compound & case & theory & remark & result \\
\hline
rock-salt MgO with 4 Al for Mg and 2 Mg vacancies in 16 formula units & lowest arrangement found, stress-free, space group C2/m, pseudocubic axes a ≤ b ≤ c & PBEsol & the same calculation in r2SCAN+rVV10 missed its lab check & frequency of the soft mode polarized along a 137 1/cm; soft-mode frequency ωs in the b direction 284 1/cm; soft-mode frequency along the c axis 250 1/cm; soft-mode fraction of the ionic dielectric constant along a 0.78; soft-mode dielectric strength normalised to the sum over all polar phonons (E ∥ b) 0.11; fractional soft-mode contribution to ε_ion along c 0.13 \\
Ruddlesden-Popper Sr3Ti2O7 & (001) film at -0.5% biaxial strain, space group I4/mmm, the ideal Ruddlesden-Popper cell's axes a ≤ b & LDA & the same calculation in r2SCAN+rVV10 missed its lab check; r2SCAN+rVV10 missed a lab check of how strain shifts anatase's soft mode & frequency of the soft mode polarized along a 103 1/cm; soft-mode frequency ωs in the b direction 103 1/cm; soft-mode fraction of the ionic dielectric constant along a 0.12; soft-mode dielectric strength normalised to the sum over all polar phonons (E ∥ b) 0.12 \\
perovskite SrTiO3/CaTiO3 (001) superlattice & 1 and 3 cation planes in turn, stress-free, space group Pmc21, pseudocubic axes a ≤ b & PBEsol & the same calculation in r2SCAN+rVV10 missed its lab check; omits the quantum motion that keeps real SrTiO3 non-polar & frequency of the soft mode polarized along a 68 1/cm; soft-mode frequency ωs in the b direction 68 1/cm; soft-mode frequency along the c axis 67 1/cm; soft-mode fraction of the ionic dielectric constant along a 0.26; soft-mode dielectric strength normalised to the sum over all polar phonons (E ∥ b) 0.26; fractional soft-mode contribution to ε_ion along c 0.96 \\
Ruddlesden-Popper Sr5Ti4O13 supercell (2 f.u.) containing 2 K on the Sr sublattice and 2 Ta on the Ti sublattice & lowest arrangement found, stress-free, space group C2, the ideal Ruddlesden-Popper cell's axes a ≤ b & r²SCAN+rVV10 & this method missed its lab check; the cell is polar, so this may be a frozen ferroelectric's response & frequency of the soft mode polarized along a 85 1/cm; soft-mode frequency ωs in the b direction 85 1/cm; soft-mode frequency along the c axis 106 1/cm; soft-mode fraction of the ionic dielectric constant along a 0.23; soft-mode dielectric strength normalised to the sum over all polar phonons (E ∥ b) 0.12; fractional soft-mode contribution to ε_ion along c 0.20 \\
Ruddlesden-Popper phase Sr4Ti3O10 with 4 Pb substituted for Sr in a cell of 2 formula units & lowest arrangement found, stress-free, space group P1, the ideal Ruddlesden-Popper cell's axes a ≤ b & PBEsol & the same calculation in r2SCAN+rVV10 missed its lab check; the cell is polar, so this may be a frozen ferroelectric's response & frequency of the soft mode polarized along a 105 1/cm; soft-mode frequency ωs in the b direction 137 1/cm; soft-mode frequency along the c axis 33 1/cm; soft-mode fraction of the ionic dielectric constant along a 0.54; soft-mode dielectric strength normalised to the sum over all polar phonons (E ∥ b) 0.13; fractional soft-mode contribution to ε_ion along c 0.33 \\